DFT results

We ran HSE06@PBE on defect chalcopyrite cadmium gallium telluride (I-4, #82) and found that its calculated energy gap is 1.66 eV.
We ran HSE06@PBE on InGa₅P₅As (P3m1, #156) (+1% uniaxial strain along [0001]) and found that its calculated energy gap is 1.41 eV.
When Ag₂Pb (Fm-3m, #225) is calculated with GGA-PBEsol, the calculated energy gap is 0.00 eV.
When KBi₂TaO₆ (P4mm, #99) is calculated with HSEsol, the calculated energy gap is 2.67 eV.
We ran RPBE on AgCuGa2Se4 (I-4) (at 3 GPa) and found that its calculated energy gap is 0.39 eV.
We ran LDA on Mg₆HgTe₇ (R3m, #160) (on the lattice of Cd6HgTe7) and found that its calculated energy gap is 1.09 eV.
When PdPb₂ (I4/mcm, #140) (+1.5% uniaxial strain along [001]) is calculated with r²SCAN, the calculated energy gap is 0.00 eV. In experiments on unstrained PdPb2 (C16, I4/mcm), the band gap is 0 eV (a metal, no gap).
We ran GGA-PBE on YTaAg₂Cu₈ (R3m, #160) (-1% biaxial strain in the (0001) plane) and found that its calculated energy gap is 0.00 eV.
When MgZnAl4O8 (F-43m) is calculated with LDA, the calculated energy gap is 4.25 eV.
We ran GGA-PBEsol on ordered Hf₀.₂₅Zr₀.₇₅O₂ (C2/c, #15) and found that its calculated energy gap is 4.08 eV.
We ran LDA on NbTi₂MoS₈ (P-6m2, #187) (+1.6% uniaxial strain along [11-20]) and found that its calculated energy gap is 0.00 eV.
When willemite-II Si3N4 (I-43d) (+1.5% uniaxial strain along [111]) is calculated with HSE06@PBE, the calculated energy gap is 5.47 eV. In experiments on unstrained Si3N4 (amorphous), the band gap is 5.0 eV (298 K).
When MnPd (C2/m, #12) (at 3 GPa) is calculated with GGA-PBE, the calculated energy gap is 0.00 eV. Experiment gives MnPd (P4/mmm) at ambient pressure a band gap of 0 eV (metallic, no gap).
We ran GGA-PBEsol on PdSeS (P2₁/c, #14) (-0.8% biaxial strain in the (010) plane) (remark: doubtful: the gap is so narrow that the bands may be crossed or inverted) and found that its calculated energy gap is 0.09 eV. Experiment gives unstrained PdSeS (PdS2 type) a band gap of 0.65 eV.
We ran GGA-PBEsol on WSe₃ (tungsten triselenide) (P2₁/c, #14) and found that its calculated energy gap is 0.58 eV.
When cubic ZrO2 (Fm-3m) is calculated with revPBE, the calculated energy gap is 3.46 eV. In the lab, it shows a band gap of 5.8 eV (cubic fluorite, indirect).